DFT results

Q: What does PBEsol give for MnFe3Sn2F12 (#5)?
A: The largest spin moment on one atom is 4.307 μB.

Task: estimate the HISS result for a NaBC(11-20) slab (#194) (7.0 Å slab).
Answer: calculated smallest direct gap 2.069 eV

Q: What does HSE06 give for a TaIrCo(10-10) slab (#194) (7.3 Å slab) (remark: doubtful: it includes the strain energy of another functional's geometry)?
A: The surface energy is 2.68 J/m2.

Q: What does r²SCAN give for the (001) surface of Mg6Sn5Bi (Immm) (14.5 Å film)?
A: The calculated band gap is 0.00 eV.

Q: What does TASK give for the Ge_Cd^{0} defect in Cd2GeSe4 (#121) (supercell size: 35 atoms)?
A: The calculated widest gap near the Fermi level is 1.630 eV and the calculated gap between filled and empty levels is 1.630 eV.

Task: estimate the TASK result for a neutral Mg vacancy in Mg2GeSe4 (I-42m) (35-atom cell).
Answer: net spin moment of the cell 2 μB and largest spin moment on one atom 0.253 μB

Q: What does CAM-B3LYP give for a neutral Ru vacancy in HfCrRuAl (F-43m) (32-atom cell)?
A: The calculated widest gap near the Fermi level is 2.902 eV, the calculated gap between filled and empty levels is 2.902 eV, the net spin moment of the cell is 26 μB and the largest spin moment on one atom is 3.625 μB.

Q: What does r²SCAN give for the Cl_S defect (site 5 of 6) in Zn4S3Te (#8) (on 1 of 12 sublattice sites)?
A: The lattice constant a is 26.05 Å, the lattice constant b is 3.991 Å, the lattice constant c is 6.839 Å, the mean distance from the doped site to its 4 nearest neighbours is 2.594 Å and the change in volume per atom is 2.200 %.

Task: estimate the PBEsol result for the (010) surface of Ga3BNAs3 (Cm) (7.3 Å film).
Answer: electron affinity 4.05 eV

Q: What does HSE12 give for the (100) surface of Sb6S2Te7 (C2/m) (8.3 Å film) (remark: doubtful: it includes the strain energy of another functional's geometry)?
A: The surface energy is 0.08 J/m2.

Task: estimate the r²SCAN result for a Fe3B2(101) slab (#127) (6.3 Å slab) (remark: doubtful).
Answer: work function 4.28 eV

Q: What does BEEF-vdW give for a TiTaCN(11-20) slab (#160) (7.7 Å slab) (remark: doubtful: it includes the strain energy of another functional's geometry)?
A: The surface energy is 3.06 J/m2.

Q: What does HSE12s give for a MgHgZnS3(010) slab (#44) (8.0 Å slab)?
A: The calculated band gap is 2.58 eV.

Q: What does LDA give for a neutral V-on-Mn antisite in TiV2Mn (Immm) (36-atom cell, from the pure elements) (remark: doubtful: it includes the strain energy of another functional's geometry)?
A: The defect formation energy is 0.69 eV.

Q: What does PET-OMat-S (machine-learned potential) give for a neutral Co-on-Ge antisite in SrCo2GeN (Cmcm) (30-atom cell, from the pure elements)?
A: The defect formation energy is 2.25 eV.

Task: estimate the r2SCAN+D3(BJ)-ATM result for the V_Cl^{0} defect (2-fold site) in a sheet of AgAuCl4 (supercell size: 36 atoms) (remark: doubtful).
Answer: ionization energy 7.03 eV

Q: What does HSE06 give for the Rh_i^{0} defect in Sr3Rh2Cu (#167) (24-atom cell, μ_i = μ_i(pure element)) (remark: doubtful: it includes the strain energy of another functional's geometry)?
A: The defect formation energy is 0.79 eV.

Q: What does r²SCAN give for BeCdZnTe3 (#156)?
A: The mean electron mass is 0.14 m_e.

Q: What does PBEsol+SOC give for the Br_O defect in O1-NiO2 (#164) (8.33% Br substitution)?
A: The net spin moment of the cell is 0.993 μB, the largest spin moment on one atom is 0.191 μB and the largest orbital moment on one atom, in size is 0.006 μB.

Task: estimate the r²SCAN result for the Fe_Cu defect in TiCoNiCu (#47) (on 1 of 8 sublattice sites).
Answer: density of states within about 0.4 eV of the Fermi level 0.352 states/eV per atom, spin polarisation near the Fermi level -48.34 %, net spin moment of the cell 2.197 μB and largest spin moment on one atom 2.353 μB

Q: What does HISS give for the Ag_Zn^{0} defect (next to 4 Ag and 8 Zn) in Ag4Zn3 (#139) (supercell size: 35 atoms) (remark: doubtful)?
A: The density of states within about 0.4 eV of the Fermi level is 0.236 states/eV per atom.

Task: estimate the HSE06 result for a (001) slab of BaCaSn (approx. thickness 10 Å, Mg instead of the outermost Ba).
Answer: electron affinity 2.91 eV

Q: What does MVS give for Rh3Te8 (#148)?
A: The density of states within about 0.4 eV of the Fermi level is 0.312 states/eV per atom.

Task: estimate the r²SCAN result for CaPtP (P63/mmc).
Answer: lattice constant a 4.029 Å, lattice constant c 8.521 Å, density 7.379 g/cm³, mean distance to the nearest neighbour 2.602 Å and shortest distance between two atoms 2.326 Å